{"formula": "Cl₇KSb₂", "sg": "P1̄", "xc": "r2SCAN+rVV10", "K 3p PDOS per atom integrated over occupied states": 6.0, "occupied K 3p band centre relative to the VBM [eV]": -11.93, "Sb 5s PDOS per atom integrated over occupied states": 1.9, "occupied Sb 5s band centre relative to the VBM [eV]": -6.90, "Sb 5p PDOS per atom integrated over occupied states": 2.0, "Cl 3p PDOS per atom integrated over occupied states": 5.5}
{"formula": "Ca2Ni4GaP3", "sg": "P-4m2", "xc": "r2SCAN", "volume per atom [A^3/atom]": 14.6}